DFT results

Formula & Space group & System & Theory & Remark & Result & experiment \\
\hline
(11$\bar{2}$0) InAl$_2$P$_3$ surface & P3m1, trigonal & film thickness 8.0 Å & PBE0@PBE & - & calculated band gap 2.81 eV & - \\
TaGe$_2$ (tantalum digermanide) & P3$_2$12, trigonal & - & GGA-PBEsol & - & lattice constant a 4.942 Å; lattice constant c 6.730 Å & - \\
HfZrH$_4$ & C2/m, monoclinic & - & PET-OMat-S (machine-learned potential) & - & formation energy -0.55 eV/atom & - \\
MgZn$_2$S$_2$Se & P3m1, trigonal & neutral selenium on the sulfur site (next to 3 Mg and 1 Zn), 24 atoms per supercell, pure elements as reference & MACE-MPA-0 (machine-learned potential) & - & formation energy 0.42 eV & - \\
GaAl$_4$P$_5$ & Imm2, orthorhombic & - & GGA-PBE & without LO-TO splitting & highest zone-center phonon 439 cm-1 & - \\
Mg$_2$GeSnN$_4$ & Pc, monoclinic & - & MACE-MPA-0 (machine-learned potential) & - & shear modulus (Hill average) 63.28 GPa; Young's modulus (Hill average) 163.7 GPa; highest zone-centre vibration of the computed cell 649.4 cm⁻¹ & - \\
GeSn$_2$N$_4$ & P2$_1$/m, monoclinic & - & GGA-PBEsol & doubtful & hole mass (harmonic mean over directions) 4.368 m_e & - \\
roquesite (copper indium sulfide) & - & (110) surface plane, film thickness 3.9 Å & GGA-PBEsol & - & mean distance to the nearest neighbour 2.287 Å; distance between the film's outermost nuclei 2.497 Å; shortest distance between two atoms 2.195 Å & - \\
(001) rock salt lead telluride surface & Fm$\bar{3}$m, cubic & film thickness 16.1 Å & optB88-vdW & - & ionization potential 4.88 eV & PbTe (Fm-3m): ionisation energy = 5 eV (photoemission threshold) \\
MgZn$_2$O$_3$ & P3m1, trigonal & neutral magnesium-site vacancy, 24-atom supercell under +0.75% (0001) biaxial strain ({111} of the parent cubic lattice) & GGA-PBE & - & net spin moment of the cell 1.999 μB; largest spin moment on one atom 0.356 μB & - \\
(100) RuPb$_2$ surface & P4$_2$/mnm, tetragonal & film thickness 13.5 Å & r2SCAN+SOC & - & work function 3.91 eV & - \\
L12 ScIn$_3$ & - & neutral scandium-site vacancy, In-rich case, periodic cell with 32 atoms & r²SCAN & doubtful: it includes the strain energy of another functional's geometry & formation energy 0.02 eV & - \\